1. rhombohedral Sn₄SbP₂ (101̄1) in R3̄m, film thickness 10.5 Å: DFT (LDA) density of states within about 0.2 eV of the Fermi level 0.405 states/eV per atom